Calculated properties

Q: What does SevenNet-0 (machine-learned potential) give for ZnCuMn₂ (space group P4/mmm)?
A: The G_Hill is 32.03 GPa, the E_Hill is 82.96 GPa and the highest Γ-point phonon frequency of the simulation cell is 221.5 cm^-1.

Q: What does PBE give for Zn₃MgSe₄ (space group P3m1) ((0001) plane strained biaxially by +1.5%)?
A: The unit-cell parameter a is 4.152 Å, the length of lattice vector c is 13.31 Å, the theoretical density is 4.484 g/cm3, the mean nearest-neighbor separation is 2.500 Å, the minimum first-shell distance around Se is 2.482 Å and the distance from selenium to the furthest atom in its first coordination sphere is 2.604 Å.

Task: estimate the PET-OMat-S (machine-learned potential) result for NiMnFe (space group Fmm2) (+2% uniaxial strain parallel to [100]) (remark: doubtful: it relaxed to a cell whose proportions differ from the given one's by over 8%).
Answer: strain energy E_s 0.966 meV/atom and uniaxial normal stress (compression negative) 1.489 GPa

Task: estimate the PET-OMat-S (machine-learned potential) result for Au₃Sb₄Sn₂ (space group P-3m1) (remark: without LO-TO splitting).
Answer: highest Γ-point phonon frequency 126 cm^-1

Task: estimate the rev-vdW-DF2 result for HgGeS2 (space group P-6m2) (remark: doubtful: the cell's symmetry or starting geometry may have kept it from a lower structure).
Answer: formation energy from the elements 0.0 eV atom⁻¹

Q: What does HSEsol give for a sheet of titanium trifluoride (under an in-plane biaxial strain of -2%)?
A: The magnetic moment per atom is 0.2 μB/atom.

Q: What does PET-OMAD-S (machine-learned potential) give for Zn₄SSe₂Te (space group I-4) (remark: without LO-TO splitting)?
A: The highest Γ-point phonon frequency is 284 cm^-1.

Task: estimate the r2SCAN result for NbTaY₆O₁₄ (space group C2/m) ((010) plane strained biaxially by -0.75%) (remark: doubtful).
Answer: electron effective mass m* 2.57 mₑ